First-principles data

Formula, Symmetry, Functional, X-ray linear dichroism (XLD) at the oxygen K edge [Mb], E_CBM − E_peak for the first O K-edge XANES peak (BSE) [eV]
B2 O9 S2, C2, BSE on r2SCAN, 3.90, 4.0
calcite-type aluminum orthoborate, -, BSE on r2SCAN, 2.73, 2.7
Ca4 O6 Pd1, R-3c, BSE on r2SCAN, 0.18, 2.2
thortveitite-type indium germanate, C2/m, BSE on r2SCAN, 1.27, -1.5
Al1 Ca1 O5 Ta1, C2/c, BSE on r2SCAN, 1.48, 1.7
scheelite-type zirconium germanate, -, BSE on r2SCAN, 0.96, -0.7
Ca3 O7 Zr2, Cmcm, BSE on r2SCAN, 1.90, 0.4
Bi1 O4 Zr1, P-1, BSE on r2SCAN, 4.02, 1.0